r²SCAN predicts that Y3PdAl5 [P31m, no. 157] has a lattice parameter a of 6.992 Å and a c lattice constant of 4.382 Å.

r²SCAN gives MgAu5Cu4 [P4/mmm, no. 123] an average DOS within approximately ±0.4 eV of the Fermi level of 0.274 states/eV per atom.

SevenNet-0 (machine-learned potential) predicts that a Ni_{Ta} center (site 2 of 2) in 4H(b)-tantalum(IV) selenide (sublattice concentration 1/12) (remark: doubtful: it includes the strain energy of another functional's geometry) has a substitution energy of 1.8 eV.

PBEsol predicts that YNiGa2(001) [Cmcm, no. 63] (6.6 Å thick layer) has a work function Φ of 4.0 eV.

PBEsol gives a Ru_{i}^× center in Ca2RuRh3Si4 [P-4m2, no. 115] (30 atoms per supercell, pure elements as reference) a formation energy E_f of 1.9 eV.

vdW-DF3-opt2 predicts that Hf4VC5 [I4/mmm, no. 139] has an average DOS within approximately ±0.2 eV of the Fermi level of 0.301 states/eV per atom.

TM gives a (100) slab of Z phase (TaCrN) (7.5 Å thick layer) an average DOS within approximately ±0.2 eV of the Fermi level of 0.708 states/eV per atom.

r²SCAN gives Pb substituting for Cd in Cd2SnO4 [Pbam] (1 in 8) a substitution energy of 0.7 eV.

rSCAN gives a neutral Sc-on-Sb antisite in K2ScSbTe4 [P2/m] (32-atom cell, from the pure elements) (remark: doubtful: it includes the strain energy of another functional's geometry) a formation energy E_f of -3.5 eV.

PBEsol gives a Ga_{Al} center in Y3CuAl3Si2 [P31m, no. 157] (sublattice concentration 1/9) an average DOS within approximately ±0.4 eV of the Fermi level of 0.417 states/eV per atom.

r2SCAN-L predicts that Zr6AlGaN2 [Amm2, no. 38] has an average DOS within approximately ±0.4 eV of the Fermi level of 0.589 states/eV per atom.

HSE06 gives a Cl_{i}^× center in CsPbBiCl6 [P312, no. 149] (27 atoms per supercell) a calculated largest spacing between adjacent energy levels near the Fermi level of 3.137 eV, a calculated energy gap between occupied and unoccupied states of 0.935 eV, a total spin moment m_s of the cell of 1 μB and a largest local magnetic moment (spin contribution) of 0.208 μB.

r²SCAN predicts that Hf4CuZn(110) [P4/mmm, no. 123] (8.9 Å thick layer) has a calculated electronic band gap of 0.0 eV.

PBEsol+DMFT predicts that Sn substituting for In (next to 2 Ca, 8 In and 2 Rh) in CaRhIn4 [Pmma] (1 in 16) has a largest long-lived d-shell local moment in the paramagnetic state of 0.035 μB and a largest instantaneous d-electron local moment of 1.124 μB.

PBEsol predicts that a Ba_{Rb} center in RbCuO2 [C2/c, no. 15] (sublattice concentration 1/8) (remark: doubtful: the moment doesn't fit the electron count, so bands are partly filled on this k-mesh) has a total spin moment m_s of the cell of 0.875 μB and a largest local magnetic moment (spin contribution) of 0.158 μB.

r²SCAN predicts that W5MoNi2 [P-4m2] has a formation energy per atom of 0.2 eV atom⁻¹.